Simulation summary

| compound | functional | remark | result |
|---|---|---|---|
| 2D heterostructure MoSi2N4/GaSe | r2SCAN+rVV10 with HSE06 band edges | this method failed a lab check: barrier for holes | barrier height for holes going from GaSe to MoSi2N4 -0.340 eV |
| F-43m CdTe(110)/Cc Cu2GeSe3(010) heterostructure | r2SCAN+rVV10 with HSE06 band edges | - | barrier height for holes going from CdTe to Cu2GeSe3 -0.116 eV; barrier height for electrons going from Cu2GeSe3 to CdTe 0.692 eV |
| Fm-3m TiN(100) on top of Pm-3m Na3OCl(100) | r2SCAN+rVV10 | - | minimum interfacial distance 2.03 Å; interface dipole 1.33 eV |
| P63/mmc ZrNi3(10-11) on Pmc21 ScAlN2(010) [wurtzite (10-10)] | r2SCAN+rVV10 | - | minimum interfacial distance 1.87 Å; interface dipole 2.02 eV |
| P6_3/mmc Re(10-10) on top of C2/c LiTa3O8(010) | r2SCAN+rVV10 | this method failed a lab check: work of separation | W_sep 1.70 J/m² |
| P4/nmm BaZrN2(001)/Fm-3m NaBr(100) heterostructure | r2SCAN+rVV10 with HSE06 band edges | - | barrier height for holes going from BaZrN2 to NaBr 2.33 eV; barrier height for electrons going from NaBr to BaZrN2 -1.02 eV |
| Pm-3m CsCl(110) on top of Pnma Sr3GeO(100) | r2SCAN+rVV10 | - | W_sep 0.505 J/m²; minimum interfacial distance 2.87 Å; interface dipole -1.00 eV |
| Eu–In2AsP(001) interface | r2SCAN | - | interfacial energy γ -4.13 J/m² |
| R-3m YOF(0001) on top of R-3c TeO3(0001) | r2SCAN+rVV10 | - | W_sep 0.634 J/m²; minimum interfacial distance 1.90 Å; interface dipole -1.34 eV |
| Cmc2_1 WP2(010) on top of Pnnm CuSe2(001) | r2SCAN+rVV10 | - | W_sep 1.25 J/m²; minimum interfacial distance 2.25 Å; Φ(WP2) − Φ(CuSe2) -0.210 eV |
| β-In0.5Al0.5GaO3/β-Ga1.5In0.5O3 heterojunction grown on β-Al0.25In0.5Ga1.25O3(010) | a dielectric-dependent hybrid with spin–orbit coupling | - | barrier height for electrons going from β-In0.5Al0.5GaO3 to β-Ga1.5In0.5O3 -0.372 eV; calculated band gap of β-In0.5Al0.5GaO3 4.66 eV; calculated band gap of β-Ga1.5In0.5O3 4.42 eV |
| P-3m1 PtS2(0001) on Pna21 ZnCl2(010) | r2SCAN+rVV10 | - | W_sep 0.216 J/m²; minimum interfacial distance 2.53 Å; interface dipole -0.771 eV |
| Co(0001) on La-ended La2SiO5(010) (X1 oxyorthosilicate structure) | r2SCAN+rVV10 | this method failed a lab check: a work of adhesion's change between two substrates | W_sep 1.22 J/m²; W_adh (upper limit 2 × metal surface energy) 1.22 J/m²; contact angle θ 122 deg |
| I4/mcm Hf2Si(101) on top of Fd-3m HfMo2(100) | r2SCAN+rVV10 | - | W_sep 4.43 J/m²; minimum interfacial distance 2.51 Å; Φ(Hf2Si) − Φ(HfMo2) -0.225 eV |
| P2_1/m HfS3(001)/I4/mmm Na4OI2(001) heterostructure | r2SCAN+rVV10 with HSE06 band edges | - | barrier height for holes going from HfS3 to Na4OI2 -0.895 eV; barrier height for electrons going from Na4OI2 to HfS3 -2.68 eV |
| P-3m1 La2O3(0001) on I41/amd HfSiO4(100) | r2SCAN+rVV10 | - | W_sep 1.93 J/m²; minimum interfacial distance 2.00 Å; interface dipole -1.54 eV |
| Er3Si5–GaP(001) interface | r2SCAN with HSE06 band edges | this method failed a lab check: a barrier's change between two contacts on one III–V crystal; this method failed a lab check: a barrier's change between two nitrides or other such compounds on Si or Ge; 4f levels left out | Schottky barrier Φn 0.701 eV; Schottky barrier Φp 1.53 eV |
| F-43m InP(111)B on top of R-3m Sb2Te2Se(0001) | r2SCAN+rVV10 | - | W_sep 0.402 J/m²; minimum interfacial distance 3.22 Å; interface dipole 0.393 eV |
| Fm-3m Ar(111)/R-3m Bi2Te3(0001) heterostructure | r2SCAN+rVV10 with HSE06 band edges | - | barrier height for holes going from Ar to Bi2Te3 -5.61 eV; barrier height for electrons going from Bi2Te3 to Ar 4.54 eV |
| GeS on ZrSeS | r2SCAN+rVV10 with HSE06 band edges | this method failed a lab check: barrier for holes | barrier height for holes going from ZrSeS to GeS -0.623 eV |
| P2/c MgWO4(010)/I-42d CuInS2(101) heterostructure, lattice match 2 | r2SCAN+rVV10 with HSE06 band edges | - | barrier height for holes going from MgWO4 to CuInS2 -2.44 eV; barrier height for electrons going from CuInS2 to MgWO4 1.19 eV |
| P4/mmm SrNb4O6(001) on top of Cmc2_1 Si2N2O(010) | r2SCAN+rVV10 | - | minimum interfacial distance 1.63 Å; interface dipole -1.89 eV |
| LaPO4(001)–Cr(110) interface | r2SCAN+rVV10 | this method failed a lab check: a work of adhesion's change between two substrates | W_sep 1.25 J/m²; W_adh (upper limit 2 × metal surface energy) 1.25 J/m²; contact angle θ 127 deg |
| P6_3/mmc Hf(0001) on top of Cmcm YSi(111) | r2SCAN+rVV10 | - | W_sep 2.93 J/m²; minimum interfacial distance 2.76 Å; Φ(Hf) − Φ(YSi) 0.902 eV |